Computed values

tetragonal Ba2 Sr1 Zn1(110) slab (space group P4mm), 8.5 Å thin film | vdW-DF2 | work function Φ 2.8 eV
tetragonal silver(II) sulfate (AgSO4) (space group I-4), (100) surface plane, 11.7 Å thin film | HSEsol | work function Φ 8.0 eV
LaIrRhAs2 (space group P4/nmm), (100) surface, 8.6 Å film | DFT-PBEsol | work function Φ 4.0 eV
rhombohedral palladium(II) selenide (PdSe) (space group R3m), (11-20) surface plane, 5.3 Å thin film | DFT-r2SCAN | work function Φ 5.3 eV
tetragonal Hf1 Te1 (space group P4/nmm), freestanding sheet, 2-layer-thick film | rVV10 | work function Φ 3.6 eV
orthorhombic Co6 Ir1 Ni5(001) slab (space group Immm), 10.4 Å thin film | DFT (LDA) | work function Φ 4.5 eV
hexagonal Ge1 Ni3 Te2 (space group P63/mmc), freestanding sheet, 1 monolayer | r2SCAN+D3(BJ) | work function Φ 4.4 eV
Cu3Si (space group P63/mmc), (0001) surface, 4.1 Å film | DFT-HSE06 | work function Φ 4.6 eV
Cu2 Li1 P2 Y1, slab model of the (10-10) surface, ~14 Å thick, outermost Cu replaced by Ag | DFT-HSE06 | work function Φ 4.3 eV
trigonal Pt2 Rh7(0001) slab (space group P-31m), 13.2 Å thin film | DFT-r2SCAN | work function Φ 5.2 eV
tetragonal Ga1 Pt1 V1(110) slab (space group I4mm), 9.8 Å thin film | v2-sregTM | work function Φ 4.5 eV
monoclinic Pt1 S2 Se2 V1 (space group C2/m), freestanding sheet, 2-layer-thick film | DFT (LDA) (remark: doubtful) | work function Φ 5.7 eV
tetragonal Ge2 Mn1 Pt7(100) slab (space group I4/mmm), 3.9 Å thin film | DFT-PBEsol | work function Φ 5.0 eV
Nb3Pd (space group Cmmm), (010) surface, 4.4 Å film | r2SCAN+SOC | work function Φ 4.3 eV
FeCr2Se4 (space group C2/m), (110) surface, 17.0 Å film | DFT-r2SCAN (remark: doubtful) | work function Φ 5.0 eV
tetragonal Ge2 Ti1 Zr2(101) slab (space group P4/mbm), 11.6 Å thin film | DFT-HSE06 | work function Φ 3.7 eV